{"formula": "non-crystalline Ga-Zn oxide of metal composition Ga:Zn = 1:1", "case": "Zn atom (bonded to 4 O; 2.99 Å from the defect) at interstitial H (charge +1; as a hydroxyl; nearest metals Zn at 2.4 Å, Ga at 2.4 Å, Zn at 2.4 Å, Ga at 2.6 Å and Zn at 3.0 Å)", "xc": "r²SCAN", "remark": "such values missed their lab check; a learned potential made the glass", "electric quadrupole interaction constant C_Q(⁶⁷Zn) [MHz]": 5.4, "EFG asymmetry parameter η": 0.80}
{"formula": "romarchite (OSn)", "case": "N(O)-F(O), charge 0, C2 symmetry, local vibrational mode: the only one", "xc": "r²SCAN", "KE(defect N)/KE(mode)": 0.70, "normalised kinetic energy distribution (KED) weight of the O atom contributing more to the mode out of 2 nearby": 0.10, "fractional contribution of a nearby oxygen atom to the kinetic energy of the mode (lesser of 2 such contributions)": 0.10, "angle of the mode eigenvector to the crystallographic c axis at the defect's nitrogen atom [degrees]": 73}
{"formula": "reaction Ru(EtCp)(dmpd)* + O* → Ru(CH3C(CH)CHC(CH2)CH3)(EtCp)* + OH* on Ru(10-15) precovered with 5.9 O per nm²", "case": "1.69 nm² cell, dmpd: 2,4-dimethylpentadienyl", "xc": "harmonic transition-state theory on optB88-vdW//rev-vdW-DF2", "remark": "the same calculation in rev-vdW-DF2 missed its lab check on clean surfaces' barriers; the layer rearranges into a higher form than its reference, and a lower one may exist; the barrier may be far too high, as the path may not begin at the reactant's lowest pose; the search may have missed a lower arrangement of the layer; may be too fast, as any rise to the separated fragments isn't counted", "log10 of the forward rate constant in site⁻¹ s⁻¹ at 200 °C and unit coverages": -9.4, "log10 of the forward rate constant in site⁻¹ s⁻¹ at 300 °C and unit coverages": -5.6, "log10 of the forward rate constant in site⁻¹ s⁻¹ at 400 °C and unit coverages": -2.8}
{"formula": "Si₀.₅Ge₀.₅(100)-(2×1) with one Cl per dimer atom", "case": "etch step H(g) → H (on the site's own Ge), with the surface's Ge-Si and Ge-Cl parted, and Si-Cl formed (the first reaction of H• near the Ge-Si back bond of (*Si)GeCl3; once the site has reacted with 2 Cl2), at a site where one Ge atom starts bonded to Cl at 2.17, Cl at 2.17, Cl at 2.17, Si at 2.52 Å, 1.22 nm² cell", "xc": "rev-vdW-DF2//r²SCAN+rVV10", "remark": "r2SCAN+rVV10 missed its lab check on barriers; another bond may react more easily; includes the strain of a crowded layer; one random arrangement of the alloy; semilocal DFT tends to lower or remove radicals' barriers; the path was followed in a higher electronic state", "intrinsic activation energy (relative to the adsorbed reactant) [eV]": 0.16, "energy of the TS referenced to the separated reactants [eV]": 0.10, "maximum energy climb along the reaction path, from any state to a later one [eV]": 0.16}
{"formula": "Pca2₁ Hf₀.₅Zr₀.₅O₂ with Mg on 3.12% and Ta on 6.25% of the cation sites", "case": "stress-free, one quasi-random Zr15Hf14Ta2MgO64 cell, single domain, axis 1 the long one and 3 along the polarization as counted from fluorite", "xc": "r²SCAN", "remark": "not checked against measurements", "piezoelectric tensor component e33 [C m⁻²]": -1.41, "piezoelectric tensor component e31 [C m⁻²]": -2.10, "piezoelectric tensor component e32 [C m⁻²]": -1.69, "piezoelectric tensor component e15 [C m⁻²]": -0.33, "piezoelectric tensor component e24 [C m⁻²]": 0.69}
{"formula": "TiSi", "sg": "Pnma", "case": "Nb migration by the interstitial mechanism, axes b < c < a", "xc": "r²SCAN", "remark": "not checked against measurements", "energy of the true interstitial relative to the lowest-energy configuration, in which it occupies a host site [eV]": 0.78}
{"formula": "2H-WS2", "sg": "P63/mmc", "case": "Cl on S's site next to interstitial H, 2H polytype, at the measured lattice, charge -1, Cs symmetry, local vibrational mode: the 3rd highest of 5", "xc": "RPBE", "ω_harm [cm^-1]": 813}
{"formula": "a-Si₂N₂O with NH₂, OH and NH at 1.7, 3.4 and 3.4 per nm² respectively, after adsorption of 3.4 HCl per nm²", "case": "1.18 nm² cell", "xc": "r²SCAN+rVV10", "remark": "a rebuilt layer, which a real surface needn't reach; from a provisional projection; one patch of a glass that a learned potential made; the starting surface has a lower form", "mean ICOHP of the intact N–Si back bonds before modification, for surface N bonded to 1 H of the added atoms [eV]": -7.95, "mean ICOHP of the intact N–Si back bonds after modification, for surface N bonded to 1 added H [eV]": -8.39}
{"formula": "aqueous cleavage of the Ge-H bond of GeH2(GeH3)-H (a cluster model of germanium) by HF with H3O⁺", "case": "3 further explicit waters, etchant at 1 mol/L, its parts already together, direct path with no adduct", "xc": "ωB97M-V/C-PCM//B3LYP-D4", "remark": "this method missed its lab check; the change with temperature is unreliable; ωB97M-V's barriers for Ge and SiGe are far above those from measured etch rates", "log10 of the pseudo-first-order Eyring rate constant per bond in s⁻¹ at 80 °C and 1 mol/L preassociated etchant": -10.2}
{"formula": "TiCl4 adsorbed on Si/Ti-terminated Ti5Si3(0001)", "xc": "rev-vdW-DF2", "remark": "this method missed its lab check; the program warned about an electronic state", "adsorption energy E_ads (negative = bound) [eV]": -2.75, "formation energy (reference species: Ti(s), HCl(g), H₂(g)) [eV]": -7.55}
{"formula": "monoclinic Ga₂O₃", "case": "Ir(Ga) defect, charge +2, spin 1, on the Ga site with 6 O at a mean 2.00 Å, about Cs symmetry, nucleus: O with 1 Ir at 1.91 Å and 2 Ga at 1.92 Å, 1.91 Å from the atom with the most spin", "xc": "DD-PBE0 on HSE06 geometries", "isotropic ¹⁷O HFCC [MHz]": -9.97, "¹⁷O dipolar hyperfine coupling T (A∥ = a_iso + 2T) [MHz]": -11.8, "¹⁷O nuclear quadrupole coupling e²Qq/h [MHz]": 5.27, "spin-up minus spin-down electron count in the atom's Voronoi cell [electrons]": 0.197}
{"formula": "hydroxylated rutile SnO₂(110) with surface densities of 4.7 terminal and 4.7 bridging OH per nm²", "case": "C atom (in CH3Ga; bonded to 3 H and Ga) of the adsorbed product of the step O-H* + O-GaMe2* → (O)2GaMe* + CH4 (earlier: GaMe3 binds at O-H and loses Me as CH4), coverage 0.78 per nm²", "xc": "r²SCAN ΔSCF on r²SCAN+rVV10 geometries", "remark": "not checked against measurements; the product may have lower forms", "shift in carbon 1s binding energy from that of carbon bonded to 3 H and Ga in trimethylgallium vapour [eV]": -0.51, "ground-state (initial-state) contribution to the C 1s CLS relative to C bonded to 3 H and Ga in gas-phase GaMe3 [eV]": 0.61, "final-state part of the C 1s binding-energy shift vs. C bonded to 3 H and Ga in gas-phase TMGa [eV]": -1.12}
{"formula": "the aqueous cleavage of the Y-O bond of Y(OH)F(H2O)-OY(OH)2(H2O) (a cluster model of Y2O3) by F⁻", "case": "3 further explicit waters, etchant at 1 mol/L, a path on which the metal first binds the new group", "xc": "LC-ωPBE-D3(BJ)/SMD//B3LYP-D4", "remark": "this method missed its lab check; in ωB97M-V/SMD it lies below a neighboring minimum, so is no barrier from that side; includes the metal's uptake of water; the metal may hold too few waters; forms with a further bridge, which can be much lower, were left out", "Gibbs free energy ΔG at 25 °C of the second transition state, in which the Y–O bond breaks and H is transferred, referenced to infinitely separated reactants [kJ/mol]": -45.4}
{"formula": "tetragonal AsNb", "sg": "I4₁md, no. 109", "case": "freestanding 1.13-nm-thick (112)-oriented thin film, 10 atomic layers, unlike faces with the top one Nb-terminated, with 3.2 F atoms/nm² adsorbed in an ordered layer on the top face, 300 K, current along [11-1]", "xc": "r²SCAN", "remark": "not checked against measurements; magnetic here, unlike the bulk, perhaps spuriously; functionals differ widely on its moments; very sensitive to the Fermi level", "ballistic conductance per unit width [G₀/nm]": 0.656, "Sharvin conductance per unit cross section GSh/A [×10¹⁵ S/m²]": 0.0449, "per-area ballistic conductance ratio (G/A)/(G/A)_bulk": 1.51, "conductivity ratio σ/σ_bulk assuming equal, constant relaxation times": 0.657, "majority-spin fraction of the ballistic conductance [%]": 85, "ballistic conductance ratio G/G_clean (same crystallographic direction)": 0.619}
{"formula": "reaction of GeH₂(OH)–SiH₃ (model compound for SiGe) with HF and the H₃O⁺ ion that cleaves the Ge–Si linkage in water", "case": "3 further explicit waters, etchant at 1 mol/L, its parts already together, direct path with no adduct", "xc": "ωB97M-V/SMD//B3LYP-D4", "remark": "this method missed its lab check; ωB97M-V's barriers for Ge and SiGe are far above those from measured etch rates", "gas-phase electronic contribution to ΔG‡ at 25 °C [kJ/mol]": 137.9, "implicit-solvent correction to the activation free energy at 25 °C [kJ/mol]": -27.6, "contribution of the zero-point energy change to the free energy of activation at 25 °C [kJ/mol]": 6.5, "thermal enthalpy term ΔH‡_therm of the Gibbs energy of activation at 25 °C [kJ/mol]": -0.4, "entropic contribution (−TΔS‡) to the Gibbs free energy of activation at 25 °C [kJ/mol]": 53.6}
{"formula": "second intermediate in the aqueous cleavage of the Si-N bond of Si(NHSiH3)(NH2)2-NH2 (a cluster model of silicon nitride) by HF with HCl", "case": "3 further explicit waters, etchant at 1 mol/L, its parts already together, associative path; at this point: adduct", "xc": "ωB97M-V/SMD//B3LYP-D4", "WBI of the Si–N bond to the leaving group": 0.88, "charge of the central Si in Knizia's intrinsic atomic orbital scheme [e]": 1.74, "intrinsic atomic orbital (IAO) charge of the departing nitrogen [e]": -1.03, "bond order (Wiberg) of the new Si–O linkage": 0.43}
{"formula": "baddeleyite-type HfO₂", "case": "Ti(Hf)-In(Hf), charge 0, spin 1/2, about C1 symmetry, nucleus: O with 3 Hf at 2.04 to 2.15 Å, 2.67 Å from the atom with the most spin", "xc": "HSE06", "remark": "a lower, rearranged state exists", "smallest-magnitude principal value of the ¹⁷O hyperfine tensor [MHz]": -1.00, "¹⁷O principal hyperfine coupling constant (middle by magnitude) [MHz]": -1.16, "¹⁷O HFC principal value Aii (greatest in magnitude) [MHz]": -26.7, "A_iso^core(¹⁷O) [MHz]": 7.07}
{"formula": "intergranular diffusion of Si along the Σ13 (510)[001] symmetric tilt grain boundary of bcc W", "xc": "PBEsol", "remark": "the same calculation in r2SCAN missed its lab check; may depend on the cell's width", "Em of the Si–vacancy complex on W sites, ∥ [001] [eV]": 2.27, "migration energy of the Si interstitial or interstitialcy along [15̄0] [eV]": 5.19}
{"formula": "GaP (F-43m) at 6.25% Sn occupancy of the Ga site (1.5×10²¹ Sn atoms per cm³)", "case": "periodic array of neutral dopants, at the undoped r2SCAN lattice, no spin-orbit coupling", "xc": "TASK on r²SCAN geometries", "remark": "the same calculation in HSE06 missed its lab check", "theoretical ΔEg on doping (host-like band edges) [eV]": -0.141}
{"formula": "non-crystalline In-Ga oxide of metal composition In:Ga = 3:1", "case": "O atom (bonded to 3 In at 2.08 to 2.24 Å), defect-free, quenched sample 6", "xc": "HSE06 on r²SCAN geometries", "remark": "such values missed their lab check; a learned potential made the glass", "¹⁷O QCC (C_Q) [MHz]": 5.30}
{"formula": "bare Cu(111)", "case": "O atom (bonded to C and Si; one of 3 alike) of intact adsorbed Si(OEt)4, coverage 0.67 per nm²", "xc": "r²SCAN ΔSCF on r²SCAN+rVV10 geometries", "remark": "not checked against measurements", "core-level O 1s binding-energy shift (relative to O bonded to C and Si in gaseous Si(OEt)4, after adding the adsorbate-free surface's work function) [eV]": -0.01, "initial-state part of the O 1s shift (relative to O bonded to C and Si in gaseous Si(OEt)4, after adding the adsorbate-free surface's work function) [eV]": 2.11, "final-state (screening) part of the O 1s shift (relative to O bonded to C and Si in gaseous Si(OEt)4, after adding the adsorbate-free surface's work function) [eV]": -2.12}
{"formula": "reactant adduct Zr(N(CH₃)₂)4···CH₃ of the gas-phase abstraction leading to Zr(CH₃NCH₂)(N(CH₃)₂)3 + CH₄", "case": "doublet", "xc": "ωB97X-D3(BJ)", "entropy with respect to the infinitely separated reactants (298 K, 1 bar) [J/(mol K)]": -107.0, "overall charge on the first reactant's atoms by Hirshfeld (stockholder) partitioning [e]": -0.02, "total spin population on the atoms of the first reactant": 0.05}
{"formula": "hexagonal La₂O₃", "sg": "P3̄m1, no. 164", "case": "Vac(O)-Ge(La), charge 0, spin 1/2, on the O site with 4 La at a mean 2.39 Å, about Cs symmetry, nucleus: La with 7 O at 2.34 to 2.94 Å, 3.89 Å from the atom with the most spin, mean of 2 alike", "xc": "r²SCAN on HSE06 geometries", "remark": "this charge is never the stable one", "spin-up minus spin-down electron count in the atom's Voronoi cell [electrons]": 0.015}
{"formula": "orthorhombic CMo₂", "sg": "Pbcn, no. 60", "case": "vanadium diffusing by the vacancy mechanism, on Mo's site, paired with a vacancy of Mo, axes a < c < b", "xc": "r²SCAN", "remark": "a structure wasn't relaxed in its final electronic state", "q_Bader(V) at the transition state [e]": 1.16, "transition-state vanadium magnetic moment [μ_B]": 0, "transition-state relaxation volume [Å³]": -10.4, "d_min(V-C) at the TS [Å]": 2.02, "d_min(V-Mo) at the TS [Å]": 2.53}
{"formula": "Ti₃AlC(001)/m-HfO₂(001)/Ti₃AlC(001) stack", "case": "O atom (bonded to 1 Si at 1.63 Å, 1 Hf at 2.04 Å and 1 Ti at 2.07 Å; bonded to the added Si; 2.0 Å into the monoclinic HfO2(001) from the electrode's outer plane) at Si on Hf's site (2.9 Å into the monoclinic HfO2(001) from the electrode's outer plane) in a stack", "xc": "r²SCAN", "remark": "one small model of the interface; the stack's own moments are left out", "ground-state atoms-in-molecules (AIM) charge on O [e]": -1.57, "increase in electron population on the core-hole atom from states within about 1 eV of the Fermi energy": -0.01}
{"formula": "cleavage of hydrogen from surface-bound CH₃CCH₃, with CH₃CCH₂ and H both staying adsorbed, on Ni₂Al₃(101̄1) terminated by aluminum", "xc": "harmonic transition-state theory on RPBE//rev-vdW-DF2", "log10 of the forward rate constant in s⁻¹ at 200 °C": 2.1, "log10 of the forward rate constant in s⁻¹ at 300 °C": 4.0, "log10 of the forward rate constant in s⁻¹ at 400 °C": 5.4, "base-10 logarithm of the per-site reverse rate constant in s⁻¹ at 300 °C and unit coverages": 5.4}
{"formula": "the reaction MoF5* → MoF4* + F* on Si-terminated tetragonal MoSi2(112) precovered with 6.5 CH3 per nm²", "case": "1.24 nm² cell", "xc": "RPBE//rev-vdW-DF2", "remark": "the layer has a lower arrangement that the search missed; the saddle has no imaginary mode on a rigid slab; the surface itself rearranges; the layer rearranges into a higher form than its reference, and a lower one may exist; may include a further rebuilding of the surface", "ETS relative to the gas-phase reactant [eV]": 1.52, "ETS(covered) − ETS(clean), both relative to the gas phase [eV]": 3.06}
{"formula": "Langmuir–Hinshelwood step HI* + O* → OH* + I* on Al-terminated NiAl(100)", "xc": "optB88-vdW//rev-vdW-DF2", "remark": "the same calculation in rev-vdW-DF2 missed its lab check; probably too high; no saddle, as the path falls straight to the products; the top lies below the separated reactants or products", "peak energy of the proposed reaction pathway with respect to the separately adsorbed reactants [eV]": -0.17}
{"formula": "dried amorphous SiO₂ surface with strained, exposed Si and a free OH density of 1.4 nm⁻²", "case": "surface O atom (bonded to 2 Si, and to Sn of the adsorbate; 0.7 Å below the adsorbate-free surface's top heavy atom) beside intact adsorbed Sn(NMe2)4, coverage 0.69 per nm²", "xc": "r²SCAN+rVV10", "remark": "one small patch, and a learned potential made the glass; the surface is metastable, as it has a lower form", "d_min(O–Si) [Å]": 1.69, "d_max(O–Si) [Å]": 1.95, "O–Sn bond length to the adsorbate [Å]": 2.05}
{"formula": "outward N diffusion at RuAl(110) (Al/Ru termination)", "case": "1.3 N atoms/nm², from its most stable site 2.15 to 4.3 Å deep to that up to 2.15 Å deep", "xc": "RPBE on rescaled rev-vdW-DF2 geometries", "remark": "not checked against measurements", "overall classical barrier height (ZPE excluded) [eV]": 1.27}
{"formula": "non-crystalline In-Zn oxide of metal composition In:Zn = 5:1", "case": "O atom (neighbours In at 2.07 Å (which has 5 O), In at 2.10 Å (5 O), In at 2.12 Å (6 O), Zn at 2.19 Å (4 O)), defect-free, quenched sample 4", "xc": "HSE06 ΔSCF on r²SCAN geometries", "remark": "not checked against measurements; a learned potential made the glass", "oxygen 1s core-level binding energy minus its mean value in the film without defects [eV]": 0.44}
{"formula": "β-N₄Si₃", "case": "Hᵢ-Vac(N), on the N site with 3 Si neighbours at a mean 1.74 Å, net spin 1 μB at charge -1 and 0 μB at charge -2, in a metastable form at charge -1", "xc": "DD-r²SCAN", "remark": "one charge is never the lowest (negative U); such values missed their lab check", "Eem for electron capture at q = -1 (vertical, if radiative) [eV]": 1.84, "E_abs for electron photoemission to the conduction band from q = -2 (vertical) [eV]": 4.02, "vertical photoluminescence energy for hole capture at charge -2 [eV]": 2.93, "vertical optical ionization energy, hole to the valence band, initial charge state -1 [eV]": 5.11}